First-principles data

1. a-SiO2 (4.1 OH/nm²), band of the Si-O stretch of OH bonded to Si (mixed with the motion of the slab's own bonds; bend of OH bonded to Si; the higher in wavenumber of 2 such; one mode per cell) at the reacting site after the step O-H* + O-Si(nPr)Cl2* → (O)2Si(nPr)Cl* + HCl (earlier: Si(nPr)Cl3 binds at O-H and loses Cl as HCl), cell area 1.5 nm²: rev-vdW-DF2 (remark: such values missed their lab check in r2SCAN+rVV10; one small patch, and a learned potential made the glass; the product may have lower forms) harmonic frequency 1010 1/cm